First-principles data

crystal	symmetry	case	method	remark	result
AlLi	Fd$\bar{3}$m	V$_\text{Al}$ defect	r2SCAN + transition-state theory with r2SCAN vibrations	this method missed its lab check on diffusion in compounds; its lowest form is Li vacancy plus Li on Al's site	log10 D$_d$ (D$_d$ in cm²/s, diffusivity of the defect itself, T = 300 °C) -15.2
bare (111)-oriented iridium surface	-	surface Ir atom (bonded to 9 Ir, and to Pt of the adsorbate; level with the adsorbate-free surface's top heavy atom; one of 3 alike) beside the adsorbed product of the step Pt(MeCp)Me3 → Pt(MeCp)Me2* + Me*, surface concentration Γ = 0.98 nm⁻²	r2SCAN on r2SCAN+rVV10 geometries	the product may have lower forms	net Bader charge of the iridium atom in the ground state -0.09 e; atoms-in-molecules (AIM) charge on Ir with the core vacancy present and its charge counted -0.25 e; spread of the Ir 4f7/2 initial-state shifts across like atoms (highest minus lowest) 0.28 eV